Compound  Case  Theory  Remark  Result
α-cristobalite SiO2(101) at a single-silanol coverage of 4.9 groups/nm²  etch step (*CH2)SiF2(CH3) + HCl(g) → *CH3 + SiClF2(CH3)(g) (HCl breaking the last Si-C back bond), simulation box with 1.63 nm² in-plane area  r2SCAN+rVV10  this method missed its lab check on barriers  reaction barrier measured from the adsorbed initial state 1.76 eV; saddle-point energy relative to the separated-reactant asymptote 1.29 eV; transition-state energy relative to the adsorbed products 2.36 eV
silicon (110) passivated with hydrogen except at the sites involved  reaction Si3H8(g) → Si3H7* + H* (dissociative adsorption) at two bonded surface atoms (bare Si and bare Si), simulation box cross-sectional area: 1.25 nm2  r2SCAN+rVV10  this method missed its lab check on barriers  ΔE‡ relative to the adsorbed reactants 0.40 eV; saddle-point energy relative to the reactant asymptote -0.24 eV; reverse barrier 2.28 eV; overall barrier E_b (biggest climb from any state to a downstream state in the energy diagram) 0.40 eV